Simulation summary

SevenNet-0 (machine-learned potential) run on Ag4SiCO6 (Pm) finished: average volume per atom = 13.2 Å³ per atom